[r²SCAN+rVV10] NiO(100) [Fm-3m]/SrSnO3(010) [Pnma] stack: work of interfacial separation = 2.28 J/m2, shortest interatomic distance across the interface = 2.08 Å, interfacial dipole = -0.05 eV
[r²SCAN+rVV10] NiAl(110) on TiB(210) (FeB structure): work of separation (WoS) = 3.96 J/m2, adhesion work (no more than twice the surface energy of the metal) = 3.96 J/m2, wetting angle = 11 degrees, equilibrium interfacial distance d0 = 1.61 Å
[r²SCAN+rVV10] MgAu(110) [Pm-3m]/MgF2(110) [P4_2/mnm] stack (remark: this method failed a lab check: work of separation): work of interfacial separation = 0.60 J/m2
[r²SCAN+rVV10] Li3PO4(100) [Pnma]/LiNbO2(0001) [P6_3/mmc] stack: work of interfacial separation = 1.26 J/m2, shortest interatomic distance across the interface = 1.80 Å, interfacial dipole = 1.20 eV
[r²SCAN+rVV10] Y2Si2O7(110) [C2/m]/MgV2O6(001) [C2/m] stack: work of interfacial separation = 1.36 J/m2, shortest interatomic distance across the interface = 1.82 Å, interfacial dipole = -0.12 eV
[r²SCAN+rVV10] RbI(100) [Fm-3m]/BiOI(001) [P4/nmm] stack: work of interfacial separation = 0.17 J/m2, shortest interatomic distance across the interface = 3.83 Å, interfacial dipole = 0.04 eV
[r²SCAN+rVV10] CuCl(110) [F-43m]/Ca3SnO(110) [Pm-3m] stack: work of interfacial separation = 1.72 J/m2, shortest interatomic distance across the interface = 2.49 Å, interfacial dipole = 1.54 eV
[r²SCAN+rVV10] interface between Ru(0001) and Zr-terminated ZrB2(0001): work of separation (WoS) = 5.33 J/m2, adhesion work (no more than twice the surface energy of the metal) = 5.33 J/m2, wetting angle = 50 degrees, equilibrium interfacial distance d0 = 2.43 Å
[r²SCAN+rVV10] interface between W(110) and Si-terminated RuSi(111): work of separation (WoS) = 4.27 J/m2, adhesion work (no more than twice the surface energy of the metal) = 4.27 J/m2, wetting angle = 85 degrees, equilibrium interfacial distance d0 = 1.88 Å
[r²SCAN+rVV10] P4/mmm TiAl(110) on P-4m2 AlInAs2(100) [zincblende (110)] (remark: this method failed a lab check: work of separation): work of interfacial separation = 1.66 J/m2
[r²SCAN+rVV10] P6/mmm YCu5(10-10) on I41md TaAs(103): work of interfacial separation = 2.42 J/m2, shortest interatomic distance across the interface = 2.22 Å, contact potential = -1.44 eV
[r²SCAN+rVV10] MgAu(110) [Pm-3m]/PbS(100) [Fm-3m] stack (remark: this method failed a lab check: work of separation): work of interfacial separation = 0.80 J/m2
[r²SCAN+rVV10] Pd(001) on Al-ended LiAlO2(101) (γ-LiAlO2 structure) (remark: this method failed a lab check: a work of adhesion's change between two substrates): work of separation (WoS) = 1.58 J/m2, adhesion work (no more than twice the surface energy of the metal) = 1.58 J/m2, wetting angle = 104 degrees
[r²SCAN+rVV10] interface between Ca(111) and Ga-terminated Ti2GaC(0001): work of separation (WoS) = 2.11 J/m2, adhesion work (no more than twice the surface energy of the metal) = 1.12 J/m2, wetting angle = 0 degrees, equilibrium interfacial distance d0 = 2.13 Å
[r²SCAN+rVV10] Zr2InN(0001) [P6_3/mmc]/Ra(110) [Im-3m] stack: work of interfacial separation = 1.55 J/m2, shortest interatomic distance across the interface = 3.36 Å, contact potential = 2.25 eV
[r²SCAN+rVV10] ZrC(100) [Fm-3m]/TaO2(100) [P4_2/mnm] stack: work of interfacial separation = 2.10 J/m2, shortest interatomic distance across the interface = 2.03 Å, contact potential = -0.70 eV